Simulation summary

MgSe2Zn (space group P3m1, #156), +1% uniaxial deformation along [1-100]; r2SCAN; lowest ω_opt(Γ) (< 0 if imaginary): 55.88 cm-1